Formula  Space group  Case  Method  Remark  Result
FeCoAgPb  F4̄3m, no. 216  -  CHGNet 0.3.0 (machine-learned potential)  -  volume per atom 17 Å³ per atom
CaCu2Si2  I4/mmm  at 6 GPa  GGA-PBEsol  -  DOS near E_F (about ±0.2 eV) 0.291 states/eV per atom
β-cobalt monoaluminide  -  at 20 GPa  SevenNet-0 (machine-learned potential)  without LO-TO splitting  maximum zone-center phonon frequency (no LO-TO splitting) 335 cm⁻¹
RuIr₃O₈  C2/m, no. 12  -  LDA  -  volume per atom 10 Å³ per atom
WMo₃Te₈  P6̄m2, no. 187  -  rev-vdW-DF2  -  volume per atom 25 Å³ per atom
Ag5NiSn2  Pmm2  +2.4% uniaxial strain along [001], other dimensions held  PW91  -  DOS near E_F (about ±0.2 eV) 0.334 states/eV per atom
rutile WO2  P42/mnm  -  LDA  -  DOS near E_F (about ±0.2 eV) 0.245 states/eV per atom
WC-type vanadium(III) nitride  -  -  LDA+SOC  -  average v_F 2.392 10⁵ m/s